{"formula": "PdRbCsS2", "sg": "No. 44", "xc": "GGA-PBEsol", "hole conductivity effective mass (directional harmonic mean) [m₀]": 1.118, "VRH shear modulus G [GPa]": 15.93, "VRH Young's modulus [GPa]": 41.49, "Poisson's ratio (Voigt–Reuss–Hill average)": 0.302, "longitudinal wave velocity of the polycrystalline aggregate [km s⁻¹]": 3.419}
{"formula": "AuTlBr4", "sg": "C2/m", "xc": "SG4", "remark": "doubtful", "hole conductivity effective mass (directional harmonic mean) [m₀]": 1.217}